Calculated properties

| Compound | Symmetry | Case | Method | Remark | Result |
|---|---|---|---|---|---|
| InBa$_2$Te$_4$ | P2$_1$/m | - | r2SCAN meta-GGA | - | shortest distance from Ba to its first shell of neighbours 3.557 Å; longest distance from Ba to its first shell of neighbours 4.247 Å |
| Ba2Sc2O5 | Pbam | at 8 GPa | HSE06 hybrid DFT | doubtful: two programs disagree under PBEsol | shortest distance from Ba to its first shell of neighbours 2.634 Å |